{"compound": "NiSi thermal ALD (Ni(CO)₄ pulse, then SiH₄ pulse, then H₂ pulse) on the Ni/Si-terminated (010) face of NiSi, axes b < a < c", "system": "doses: 10 Pa for 2 s then 100 Pa for 10 s then 100 Pa for 10 s, with 5 s purges", "method": "a mean-field microkinetic model on optB88-vdW//rev-vdW-DF2 (worse than guessing on published processes)", "remark": "this model missed its lab check; growth from the precursor alone may be false; the model has no sink for the precursor's carbon, so any that stays limits growth; saturation is unsure, as dense layers rebuild the surface; unlimited, CVD-like growth from an endless supply of gas, off the film's composition, with solid C favoured; not yet steady", "net Ni growth per cycle (200 °C) [atoms/nm²]": 110, "net Si growth per cycle (200 °C) [atoms/nm²]": 230}